DFT results

| crystal | symmetry | system | theory | remark | result |
|---|---|---|---|---|---|
| MgRhPdZn | F-43m | - | DFT-LDA | - | bulk modulus 165 GPa |
| ordered Cs0.5K0.5AsO2 | C2 | - | optB86b-vdW | doubtful: it includes the strain energy of another functional's geometry | ΔHf -1.59 eV atom⁻¹ |
| Sc3GaO | Pm-3m | in the unit cell of Sc3FeO | r2SCAN meta-GGA | - | softest optical mode frequency at q = 0 (negative if unstable) 143.2 cm⁻¹ |
| Y3Si2 | R-3m | - | rVV10 | - | density of states within about 0.2 eV of the Fermi energy 1.225 states/eV per atom |